SiH₃SiH₂ on the Si-terminated tetragonal WSi₂(112) surface at an initial Br coverage of 6.4 atoms/nm², 1.24 nm² cell | rev-vdW-DF2 (remark: the surface itself rearranges; an adsorbed state may be short-lived; the layer has a lower arrangement that the search missed) | Bader charge on the adsorbate (net): -0.23 e | adsorption-induced work function change: -0.17 eV | harmonic ν_max of the adsorbate: 2177 cm⁻¹
the aqueous cleavage of the Si-H bond of Si(OH)3-H by acid hydrolysis with H3O⁺, 3 further explicit waters, etchant at 1 mol/L, associative path | DLPNO-CCSD(T)/CBS//B3LYP-D4 plus ωB97M-V/SMD solvation (remark: this method missed its lab check; a structure keeps a stray imaginary mode; probably too high, as the hydronium must stay beside the bond) | G_rel of the product complex (25 °C, reference: infinitely separated reactants): -39.4 kJ mol⁻¹
bare (001) surface of C54-TiSi₂, O atom (in C3CoO3; bonded to C, and to Ti of the surface; O-C 1.18 Å, O-surface Ti 2.43 Å) of reacted Co(CO)3(NO) (split into C3CoO3 (on Si and Ti), N (on Si and Ti) and O (on Si and Ti)), coverage 0.64 per nm² | PBEsol ΔSCF on r²SCAN+rVV10 geometries (remark: its lab check passed, but had no case like this; the thin slab distorts; the surface is metastable, as it has a lower form; other products may be lower) | O 1s core-level binding energy (CLBE, Fermi-level reference, aligned to one measured peak): 532.79 eV
formation of SiH₂N(CH₃)₂* and H* from SiH₃N(CH₃)₂* on the Ni/Si-terminated NiSi(111) slab with N(CH₃)₂ preadsorbed at a surface density of 3.5 nm⁻², 1.16 nm² cell | harmonic transition-state theory on optB88-vdW//rev-vdW-DF2 (remark: the same calculation in rev-vdW-DF2 missed its lab check on clean surfaces' barriers; the barrier may be far too high, as the path may not begin at the reactant's lowest pose; getting through the layer probably has a higher barrier; may be too fast, as any rise to the separated fragments isn't counted) | log10 γ (reaction probability per gas-phase collision with the surface, no blocking by the layer, 300 °C): -7.8
the reaction AlH2(N(CH3)3)* → AlH(N(CH3)3)* + H* on Pt(111) | r²SCAN+rVV10//rev-vdW-DF2 (remark: this method puts whole depositions too far uphill; a pose with a barely broken bond is lower) | energy of reaction with all species adsorbed separately: -3.86 eV
a-Ga-Zn-O (cation ratio Ga:Zn = 5:1), Ga atom (bonded to 5 O; 3.87 Å from the defect) at an O vacancy holding two H (charge +2; as one H on metal and a hydroxyl; the missing O was bonded to 3 Ga; nearest metals Ga at 1.6 Å, Ga at 2.6 Å, Ga at 3.0 Å, Ga at 3.3 Å and Ga at 3.3 Å) | DFT-r2SCAN (remark: such values missed their lab check; a learned potential made the glass) | C_Q(⁷¹Ga): -28.3 MHz | η (EFG): 0.51
W in Im3̄m, #229, Hf diffusing by the vacancy mechanism, on W's site, paired with a vacancy of W | DFT-r2SCAN (remark: not checked against measurements) | migration barrier in all three dimensions: 1.91 eV | highest transition-state energy among the impurity hops, referenced to the ground-state impurity–vacancy complex: 1.17 eV | solute–vacancy binding energy (positive = attractive): 0.11 eV
reaction Ru(EtCp)(dmpd)* → Ru(dmpd)* + (EtCp)* on Ru(0001) precovered with 7.5 CO per nm², 1.59 nm² cell, dmpd: 2,4-dimethylpentadienyl | rev-vdW-DF2 (remark: this method missed its lab check on clean surfaces' barriers; a lower path may have been missed; any barrier to entering the layer is left out; the saddle is mainly another motion than the bond's breaking) | saddle-point energy with respect to the gaseous reactant: -0.99 eV